Q: What does r2SCAN meta-GGA give for the Al<sub>Zr</sub>–Ge<sub>Zr</sub> pair in monoclinic zirconium(IV) oxide (charge -1)?
A: The Bader charge of O (one atom 1.2 Å from the defect's centre) is -1.41 e, the Bader charge of O (one atom 2.0 Å from the defect's centre) is -1.40 e, the Bader charge of O (one atom 2.1 Å from the defect's centre) is -1.29 e, the Bader charge of O (one atom 2.3 Å from the defect's centre) is -1.30 e, the Bader charge of O (one atom 2.7 Å from the defect's centre) is -1.32 e and the Bader charge of O (one atom 2.8 Å from the defect's centre) is -1.34 e.

Task: estimate the r2SCAN on r2SCAN+rVV10 geometries result for a surface O atom (bonded to 2 H and Zn; donating an H bond to O; 0.6 Å above the adsorbate-free surface's top heavy atom) beside reacted TaCl5 (split into Cl4Ta (on O and Zn) and Cl (on Zn)) on hydroxylated wurtzite ZnO(0001) (5.6 bridging OH/nm²) (coverage 0.92 per nm²) (remark: the slab has an unscreened polarization field; other products may be lower).
Answer: Bader charge of O (ground state) -1.28 e and Bader charge of O (with the core hole, counting its charge) -0.87 e

Q: What does r2SCAN meta-GGA give for Ir<sub>i</sub> in α-aluminum(III) oxide (#167) (charge +1)?
A: The Bader charge of O (mean over 2 atoms 2.0 Å from the defect's centre) is -1.48 e, the Bader charge of O (mean over 2 atoms 2.1 Å from the defect's centre) is -1.54 e, the Bader charge of Al (one atom 2.2 Å from the defect's centre) is 2.43 e, the Bader charge of O (one atom 2.3 Å from the defect's centre) is -1.61 e, the Bader charge of Al (one atom 2.4 Å from the defect's centre) is 2.49 e and the Bader charge of O (one atom 2.5 Å from the defect's centre) is -1.67 e.

Task: estimate the r2SCAN meta-GGA result for the v<sub>Al</sub>–v<sub>O</sub> pair in rhombohedral lanthanum aluminium oxide (charge -3) (remark: the vacancy's electrons may be shared out unevenly).
Answer: Bader charge of O (mean over 4 atoms 2.2 Å from the defect's centre) -1.46 e, Bader charge of La (one atom 2.6 Å from the defect's centre) 1.96 e, Bader charge of La (mean over 2 atoms 2.7 Å from the defect's centre) 2.00 e, Bader charge of La (one atom 2.8 Å from the defect's centre) 2.03 e, Bader charge of Al (one atom 2.8 Å from the defect's centre) 1.76 e and Bader charge of O (one atom 3.0 Å from the defect's centre) -1.45 e

Task: estimate the r2SCAN on r2SCAN+rVV10 geometries result for a surface O atom (bonded to H and 2 Hf, and to Al of the adsorbate; 0.1 Å above the adsorbate-free surface's top heavy atom) beside the adsorbed product of the step O-H* + AlMe2Cl → O-AlMeCl* + CH4 on hydroxyl-covered monoclinic HfO<sub>2</sub>(001) with a bridging OH density of 7.6 × 10¹⁴ cm⁻² (coverage 0.95 per nm²) (remark: the product may have lower forms).
Answer: Bader charge of O (ground state) -1.39 e and Bader charge of O (with the core hole, counting its charge) -1.04 e

Task: estimate the r2SCAN meta-GGA result for the Ga<sub>Ti</sub>–v<sub>O</sub> pair in rutile titanium(IV) oxide (charge +1).
Answer: Bader charge of O (one atom 1.9 Å from the defect's centre) -1.22 e, Bader charge of O (mean over 2 atoms 2.1 Å from the defect's centre) -1.19 e, Bader charge of O (one atom 2.3 Å from the defect's centre) -1.18 e, Bader charge of Ti (one atom 2.6 Å from the defect's centre) 2.28 e, Bader charge of O (mean over 5 atoms 3.0 Å from the defect's centre) -1.19 e and Bader charge of Ti (one atom 3.1 Å from the defect's centre) 2.28 e

Q: What does r2SCAN meta-GGA give for the B<sub>Si</sub>–Mg<sub>Si</sub> pair in α-quartz silicon(IV) oxide (#154) (charge -1, atom: O with 1 O at 1.57 Å, 1 Si at 1.82 Å and 1 Mg at 1.92 Å, part of the defect)?
A: The Bader charge of O (ground state) is -0.81 e and the change in the Bader charge of O (from the perfect crystal) is 0.81 e.

Q: What does r2SCAN meta-GGA give for Ag<sub>Ga</sub> in β-gallium sesquioxide (charge +2, on the Ga site with 6 O at 1.94 to 2.07 Å, atom: O with 2 Ga at 1.89 to 2.00 Å and 1 Ag at 2.02 Å, 2.0 Å from the defect)?
A: The Bader charge of O (ground state) is -1.03 e.

Task: estimate the r2SCAN meta-GGA result for the Hf<sub>La</sub>–v<sub>O</sub> pair in A-type lanthanum sesquioxide (charge +1, on the O site with 6 La at 2.73 Å, atom: O with 1 Hf at 2.20 Å, 4 La at 2.67 to 2.79 Å and 2 O at 2.75 to 2.78 Å, 2.2 Å from the defect) (remark: leaves out electrons in basins with no nucleus).
Answer: Bader charge of O (ground state) -1.43 e and change in the Bader charge of O (from the perfect crystal) 0.01 e

Q: What does r2SCAN on r2SCAN+rVV10 geometries give for a surface O atom (bonded to 4 Mg, and to N of the adsorbate; 0.6 Å above the adsorbate-free surface's top heavy atom) beside reacted NF3 (split into FN (on Mg and O) and 2 × F (on Mg)) on bare, unpassivated (100) MgO (coverage 0.71 per nm²) (remark: other products may be lower; less sure, as electrons probably drifted into a level that the hole pulls down)?
A: The Bader charge of O (with the core hole, counting its charge) is -0.59 e.

Task: estimate the r2SCAN meta-GGA result for the v<sub>O</sub>–v<sub>O</sub> pair in quartz-type germanium(IV) oxide (charge +2, atom: O with 3 Ge at 1.88 to 1.92 Å, 1.9 Å from the defect) (remark: the vacancy's electrons may be shared out unevenly).
Answer: Bader charge of O (ground state) -1.28 e and change in the Bader charge of O (from the perfect crystal) -0.02 e